DFT results

Pt7Al in Fm-3m, on the lattice of Hg7Al by r²SCAN+SOC -> density of states within about 0.2 eV of the Fermi level 1.584 states/eV per atom
Pt4In3Sn in I4/mmm by DFT-PBEsol -> elastic constant C33 163.3 GPa, elastic constant C44 27.62 GPa, Poisson's ratio (Hill average) 0.452, longitudinal speed of sound in a polycrystal 3.474 km/s, transverse speed of sound in a polycrystal 1.026 km/s, elastic Debye temperature 133.6 K